DFT results

With PBEsol ΔSCF on r²SCAN+rVV10 geometries, we obtain for a surface Hf atom (bonded to 6 O, and to O of the adsorbate; 1.1 Å below the adsorbate-free surface's top heavy atom) beside intact adsorbed hexafluoroacetylacetone (enol) on clean m-HfO2(001) (areal coverage of 0.95 per square nanometer) (remark: its lab check passed, but had no case like this; the surface is metastable, as it has a lower form; at best metastable, as a reacted form is lower; a bond of the surface opens; less sure for a transition metal in a compound) a binding energy offset of the hafnium 4f7/2 photoemission peak from the substrate's own peak of 0.14 eV.